Calculated properties

manganese tungsten chloride (Mn3W2Cl12) (P31m), element: W by r2SCAN+U+V (U and V by linear response) → maximum atomic moment m_max within r²SCAN+U+V 4.50 Bohr magnetons
ferrous chloride (Pnnm), element: Fe by r2SCAN+U+V (U and V by linear response) → maximum atomic moment m_max within r²SCAN+U+V 3.66 Bohr magnetons
AgCrSe2 (R3m), element: Cr by r2SCAN+U+V (U and V by linear response) → maximum atomic moment m_max within r²SCAN+U+V 3.34 Bohr magnetons
chromium(II) fluoride (P21/c), element: Cr by r2SCAN+U+V (U and V by linear response) → maximum atomic moment m_max within r²SCAN+U+V 3.16 Bohr magnetons
chromium vanadium chloride (CrVCl4) (C2/c), element: V by r2SCAN+U+V (U and V by linear response) → maximum atomic moment m_max within r²SCAN+U+V 3.50 Bohr magnetons